| Compound | Symmetry | System | Theory | Remark | Result |
|---|---|---|---|---|---|
| Sb3GaSe4Te2 | - | isolated sheet | TPSS | doubtful | IP 4.93 eV |
| orthorhombic W3MoSe8 | Pmm2, #25 | Te_Se center (site 2 of 4), site fraction 1/16 | r²SCANh | - | calculated largest energy gap near the Fermi level 1.368 eV; calculated energy gap between occupied and unoccupied states 1.368 eV |
| quartz-type GeO2 | - | N_O center, site fraction 1/18 | GGA-PBEsol | - | unit cell dimension a 4.970 Å; length of lattice vector c 5.686 Å; average distance from the dopant site to its 2 nearest neighbors 1.839 Å; volumetric strain based on volume per atom 0.177 % |
| rhombohedral Ag2ClBr (11-20) surface | R-3m, #166 | 3.9 Å slab | HSE06@PBE | - | calculated smallest direct gap 2.953 eV |